ZnPd (space group C2/m, no. 12) by DFT-r2SCAN → permittivity at 633 nm (ε1) -8.2, permittivity at 633 nm (ε2) 13
ReLiK4O6 (space group C2/m, no. 12) by DFT-r2SCAN → energy above hull 54 meV/atom, cohesive energy 4.33 eV/atom, density 4.10 g/cm³, formation energy with spin-orbit coupling -1.857 eV/atom
Ag3Sc3HfS8 (space group C2/m) by r²SCAN shifted to the HSE06 gap → calculated onset above band gap 0.51 eV, onset of direct absorption at 10 per μm 3.03 eV, direct absorption at 589 nm 0.00 per μm, efficiency of an ideal solar cell 0.5 μm thick by direct absorption 9.5 %
Sm3Ru2Ge4 (space group C2/m) by DFT-r2SCAN → interband ε2 (0.5 eV) 43, interband ε2 (0.75 eV) 42, interband ε2 (1 eV) 33, interband ε2 (1.25 eV) 25, interband ε2 (1.5 eV) 20, interband ε2 (2 eV) 15